Calculated properties

1. YRu2Ge2 (I4/mmm), r2SCAN-optimized geometry: r²SCAN + spin-orbit coupling ρ₀λ product along a (constant mean free path approximation) 19.1 ×10⁻¹⁶ Ω m², ρ₀λ product along c (constant mean free path approximation) 10.8 ×10⁻¹⁶ Ω m², ρ0λ from the directionally averaged conductivity in the constant-mean-free-path approximation 15.2 ×10⁻¹⁶ Ω m²
2. gas-phase dissociation Ge(OMe)2 → Ge(OMe) + OCH3: B2GP-PLYP-D3(BJ)//ωB97X-D3(BJ) (remark: not checked against measurements) BDE at 0 K 4.00 eV
3. amorphous InGaZnO4 of low density (5.53 g/cm³), O atom (bonded to 3 In and 1 Zn; 3.40 Å from the defect) at interstitial H (charge -1; as a hydroxyl; nearest metals Zn at 2.3 Å, In at 2.5 Å, In at 2.6 Å, In at 3.0 Å and Ga at 3.5 Å): LAK on r²SCAN geometries (remark: such values missed their lab check; a learned potential made the glass; metals trap two of the electrons, and in HSE06 such forms are almost never as stable as charge +1; includes a lasting rearrangement of the glass) electric quadrupole coupling constant C_Q of the O-17 nucleus -2.24 MHz
4. clean ruthenium (0001) surface, reaction BuNH2 → C4H10N* + H* (by N-H scission; BuNH2 = butylamine), 1.01 nm² periodic slab, gas held at 10 Pa: transition-state theory on r²SCAN+rVV10 (remark: this method missed its lab check on sticking probabilities; with estimated vibrations) log10 of the pre-exponential factor for the reaction from the adsorbed state in s⁻¹ at 250 °C 12.8, decadic logarithm of the rate coefficient in s⁻¹ for reaction out of the adsorbed state at 250 °C 2.0
5. β-silicon nitride, oxygen–vacancy defect pair (O(N)–V(N)), charge -1, spin 1/2, on the N site with 3 Si at a mean 1.73 Å and the N site with 3 Si at a mean 1.74 Å, about Cs symmetry, nucleus: O with 2 Si at 1.64 to 1.65 Å, part of the defect, 2.77 Å from the atom with the most spin: HSE06 ¹⁷O isotropic hyperfine coupling constant -23.2 MHz, ¹⁷O axial hyperfine parameter b with A∥ = a + 2b -2.05 MHz, oxygen-17 quadrupole coupling constant (QCC) -5.42 MHz, electric field gradient asymmetry parameter 0.42, ∫(ρ↑ − ρ↓) dV over the atom's Voronoi cell 0.028 electrons, l = 0 projected spin population in the atom's PAW sphere 0.002 electrons
6. SiOCH, modeled as methylated amorphous SiO2 with 2.8 Si-CH3 and 1.4 OH per nm², reaction [C8H17O3P]H* + Ru(EtCp)2 → [C8H17O3P]Ru(EtCp)* + EtCpH (Ru(EtCp)2 = bis(ethylcyclopentadienyl)ruthenium) at a full inhibitor layer of octylphosphonic acid (bound by OctPO3H2 + OH* → PC8H18O3* + H2O; 0.7 per nm²), 1.45 nm² periodic slab, gas held at 10 Pa: transition-state theory on r²SCAN+rVV10 (remark: not checked against measurements; an unconfirmed saddle; one patch of a glass that a learned potential made; the product can fall back, so it assumes a further step that takes 1 s; the separated products may be too high; the slab may have a lower form; with estimated vibrations) log10 of the net turnover frequency in s⁻¹ at 150 °C, neglecting competing reactions -17.9, log10 of the net turnover frequency in s⁻¹ at 250 °C, neglecting competing reactions -14.3, log10 of the net turnover frequency in s⁻¹ at 350 °C, neglecting competing reactions -11.4
7. m-hafnia, zirconium–hydrogen defect pair (Zr(Hf)–H(i)), total spin moment of 1 μB in the 0 charge state and 0 μB in the -1 charge state, with a metastable structure in the -1 charge state: r2SCAN (remark: one charge is never the lowest (negative U); one charge would lose its carrier to a band; such energies were too low in their lab check) vertical photoionization energy for electron emission from charge state -1 0.54 eV
8. individual iridium atom adsorbed on Mo(110) bearing a (2×1) adlayer of oxygen in threefold-coordinated hollows at half-monolayer coverage: r²SCAN+rVV10 (remark: this method missed its lab check on metal adatoms; the adatom is metastable, as it's lower once it enters or rearranges the surface) energy of adsorption from the free atom (negative for stable adsorption) -5.814 eV
9. Pt5CdP (P4/mmm), r2SCAN-optimized geometry: PBEsol Sharvin conductance per unit area through the (001) plane 0.465 ×10¹⁵ S/m², Sharvin conductance per unit area through the (100) plane 0.476 ×10¹⁵ S/m², Sharvin conductance per unit area through the (110) plane 0.476 ×10¹⁵ S/m², Sharvin conductance per unit area through the (101) plane 0.492 ×10¹⁵ S/m², Sharvin conductance per unit area through the (111) plane 0.492 ×10¹⁵ S/m²
10. amorphous multicomponent oxide with In, Ga and Zn cations in a mole ratio of 1:1:4, Zn atom (bonded to 4 O; 2.87 Å from the defect) at an O vacancy holding two H (charge +2; as one H on metal and a hydroxyl; the missing O was bonded to 1 Ga and 2 Zn; nearest metals Ga at 1.8 Å, Zn at 1.9 Å, Zn at 2.9 Å, Ga at 3.3 Å and Zn at 3.4 Å): r2SCAN (remark: such values missed their lab check; a learned potential made the glass; the sign means little, as η is near 1) ⁶⁷Zn C_Q 36.2 MHz, quadrupolar asymmetry parameter ηQ 0.93
11. dissociation of adsorbed C2H4 into 2 adsorbed CH2 on the Si/Ti-terminated Ti5Si3(0001) surface: harmonic transition-state theory on optB88-vdW//rev-vdW-DF2 (remark: the same calculation in rev-vdW-DF2 missed its lab check on barriers; its magnetic state may differ from rev-vdW-DF2's; the program warned about an electronic state) 300 °C reverse rate constant per site at unit coverages, log10(k/s⁻¹) -3.0
12. clean, distorted cubic TaN(100) surface, surface Ta atom (bonded to H and 5 N; 0.5 Å below the adsorbate-free surface's top heavy atom) beside reacted H2S (split into SH (on Ta) and H (on Ta)), adsorbed at a surface density of 0.65 × 10¹⁴ per cm²: RPBE ΔSCF on r²SCAN+rVV10 geometries (remark: its lab check passed, but had no case like this; the thin slab distorts; the surface is metastable, as it has a lower form; the slab is probably too thin, so it may be 0.4 eV off; its calibration, in a metal, may not carry over; other products may be lower) Ta 4f7/2 core-level binding energy relative to EF (calibrated against one experimental peak) 23.68 eV
13. cod adsorbed on Rh(211), cod: 1,5-cyclooctadiene: detailed balance with unit sticking on RPBE//rev-vdW-DF2 (remark: the same calculation in rev-vdW-DF2 missed its lab check on binding energies) desorption rate constant at 200 °C, log10(k/s⁻¹) 8.3, desorption rate constant at 300 °C, log10(k/s⁻¹) 10.1, desorption rate constant at 400 °C, log10(k/s⁻¹) 11.2
14. normal Zn-O bond near the interface of a-HfO2 on a-InGaZn4O7, 1.9 Å into the amorphous InGaZn4O7 from interface 2, total charge 0, reaction: Zn-O + H2 → Zn-H + H-O: r2SCAN (remark: one path at one site in one model; may include a change elsewhere in the stack; not checked against measurements) forward activation energy 0.76 eV, backward barrier 0.16 eV, reaction energy 0.60 eV
15. amorphous In-Ga-Zn oxide (In:Ga:Zn = 1:3:2), O atom (bonded to 1 In, 1 Ga and 2 Zn; 3.34 Å from the defect) at an O vacancy (charge 0; the missing O was bonded to 1 In, 1 Ga and 1 Zn; nearest metals Ga at 1.4 Å, Zn at 1.6 Å, In at 2.4 Å, Ga at 3.1 Å and In at 3.4 Å): LAK on r²SCAN geometries (remark: such values missed their lab check; a learned potential made the glass) electric quadrupole coupling constant C_Q of the O-17 nucleus -2.31 MHz
16. one Li atom on free-standing graphene with a four-atom vacancy (one C plus its three nearest neighbours removed) whose 6 rim atoms each carry one H: r²SCAN+rVV10 (remark: this method missed its lab check) binding energy at the most stable site, relative to the free atom (positive = bound) 1.95 eV, ΔETS for atom permeation, referenced to the gas-phase atom -1.32 eV, energy relative to bulk Li at its deepest site -0.33 eV, transition-state energy for passing through the sheet, relative to bulk Li 0.30 eV, energy of the lowest-energy site referenced to the adatom on the pristine sheet -0.57 eV, transition-state energy for passing through the sheet, relative to an adatom on the pristine sheet 0.07 eV
17. gaseous Co(tfac)2, tfac: trifluoroacetylacetonato: PBE0-D3(BJ) d_Co-O (central atom-ligand bond) 1.932 Å, IAO charge on the central Co 1.37 e, central-atom Co charge from Bader charge analysis 1.42 e
18. SiH3(NMe2) adsorbed on bare β-Mo2N(001), associative (non-dissociative) adsorption at 0.69 nm⁻²: rev-vdW-DF2 (remark: partly dissociated, with a bond stretched by over 18%; the surface is metastable, as it has a lower form; at best metastable, as a reacted form is lower in r2SCAN+rVV10) closest bonding distance of adsorbate Si to surface Mo 2.50 Å
19. Si0.5Ge0.5(100)-(2×1), with one Cl on each dimer atom, etch step Cl2(g) → Cl (held as an anion, near the surface but with no covalent bond to it) + Cl (on the site's own Si and its neighbour Ge), with the surface's Si-Ge parted (the first reaction of Cl2 near the Si-Ge back bond of (*Ge)(*GeCl)(*Si)SiCl), 1.22 nm² cell: HSE06-D3(BJ)//r²SCAN+rVV10 (remark: not checked against measurements; one random arrangement of the alloy) E_ads of the reactant prior to reaction (more negative = stronger binding) -0.21 eV, energy of the product relative to the separated reactants -0.04 eV
20. reaction HCl* + O* → OH* + Cl* on Al-terminated γ-TiAl(110): rev-vdW-DF2 breaking Cl-H bond distance at the TS 1.36 Å, hydrogen-oxygen distance in the activated complex (bond being formed) 1.59 Å, absolute value of the transition-state imaginary frequency, frozen slab 58 cm⁻¹, total net Bader charge of the adsorbed species in the TS geometry -1.65 e, zero-point energy contribution to the forward activation barrier 0.01 eV
21. gaseous Re(O)H, name: hydridooxorhenium: ωB97M-V without VV10//ωB97X-D3(BJ) (remark: not checked against measurements; a ground state's spin is unsure) static electronic polarizability (αxx + αyy + αzz)/3 7.79 Å³
22. gas-phase DEA reaction ReOCl + e⁻ → ReO + Cl⁻: CCSD(T)//ωB97X-D3(BJ) (remark: not checked against measurements; some of this molecule's thresholds have a large triples correction; a ground state's spin is unsure; lacks the spin-orbit correction) minimum energy thermochemically required for the reaction at 0 K 0.97 eV
23. film of SiO2 on (110) Si0.75Ge0.25 fully strained to Si, mean line of the regular O atoms inside the amorphous SiO2 in a stack: PBEsol ΔSCF on HSE06 geometries (remark: one small model of the interface) O 1s BE referenced to the Si0.75Ge0.25 VBM (calibrated to a single experimental peak) 532.78 eV
24. polar orthorhombic (Pca21) HfO2 with Al on 12.5% of the cation sites, Ti on 6.25% of the cation sites and compensating vacancies on 3.12% of the O sites, stress-free, one quasi-random Hf26Al4Ti2O62 cell, single domain, axis 1 the long one and 3 along the polarization as counted from fluorite: PBEsol (remark: not checked against measurements; the polar phase is strongly distorted) stiffness coefficient C44 65 GPa, stiffness coefficient C55 35 GPa, stiffness coefficient C66 80 GPa
25. nitrogen-on-oxygen substitutional defect in amorphous indium-gallium-zinc oxide (In:Ga:Zn molar ratio of 1:1:2), O site, d(Ga–O) = 1.86, 1.88 Å and d(Zn–O) = 1.99 Å in the defect-free cell: HSE06 (remark: a learned potential made the glass; not checked against measurements, and a related check on crystals missed; a single hole may be bound too weakly; one site in one model; includes a lasting rearrangement of the glass) donor ionization energy (+1/0) 1.59 eV, (+1/0) thermodynamic transition level above the valence band edge 0.84 eV
26. titanium nitride (TiN) (Fm-3m), shear plane (001), shear direction [110], remaining stresses zero: RPBE shear component of the Cauchy stress at an imposed shear strain of 1.4% 2.29 GPa, shear component of the Cauchy stress at an imposed shear strain of 3.5% 5.69 GPa, shear component of the Cauchy stress at an imposed shear strain of 7% 11.2 GPa, shear component of the Cauchy stress at an imposed shear strain of 10.5% 16.5 GPa, shear component of the Cauchy stress at an imposed shear strain of 14% 21.6 GPa, shear component of the Cauchy stress at an imposed shear strain of 17.5% 26.1 GPa
27. GaN(0001), with three F for every four top Ga atoms, reaction Ga(CH3)2* + F* + Al(CH3)3(g) → Ga(CH3)3* + AlF(CH3)2(g) at a top Ga atom (originally bonded to 3 N and 3 F), 1.40 nm² cell: rev-vdW-DF2//r²SCAN+rVV10 (remark: not checked against measurements; a state may be metastable; the polar slab has an unscreened field) reaction energy of ligand uptake -0.44 eV
28. oxygen vacancy with incorporated chlorine near the interface between amorphous SiO2 and the amorphous InGaZnO4 beneath it, 1.3 Å into the a-InGaZnO4 from interface 1: r2SCAN (remark: one site in one model; shallow levels aren't counted) charge state stable throughout the band gap of amorphous InGaZnO4 1 e
29. hydrogenated a-SiC containing 42 atom % H (Si40C44H60 supercell), one CH4 molecule, diffusion bottleneck in a single cell, its center 1.55 Å from the closest atom of the guest-free glass, closest contact d(H···H) = 1.59 Å: r²SCAN on r²SCAN+rVV10 geometries (remark: not checked against measurements; the glass is a bond-switching model) overall permeation barrier along the optimal minimum-energy path (MEP) through the glass, referenced to the isolated gas species 1.91 eV, diffusion activation energy ED (maximum along the most favourable pathway through the glass, measured from the most stable site) 1.54 eV
30. wurtzite ZnO with Be on 8.33% of the cation sites, (0001) film at +1% biaxial strain, one quasi-random Zn44Be4O48 cell, single domain: r²SCAN+rVV10 frozen-ion piezoelectric constant e33 -0.64 C/m2, e33 (internal-strain contribution) 2.07 C/m2, frozen-ion elastic constant C33 310 GPa
31. gas-phase electron-impact dissociative ionization e + GaClBr → GaCl⁺ + Br + 2e: ωB97M-V//ωB97X-D3(BJ) (remark: not checked against measurements) minimum energy thermochemically required for the reaction at 0 K 11.29 eV
32. the third intermediate in the aqueous cleavage of the Si-O bond of SiF3-OB(OH)3⁻ (a cluster model of borosilicate glass) by HF2⁻, 3 further explicit waters, etchant at 1 mol/L, associative path; at this point: adduct: ωB97M-V/SMD//B3LYP-D4 (remark: continuum solvation is poor at so high a charge) Wiberg bond index of the Si–O bond to the leaving group 0.40, IAO partial charge of the central Si 1.97 e, intrinsic atomic orbital (IAO) charge of the departing oxygen -0.74 e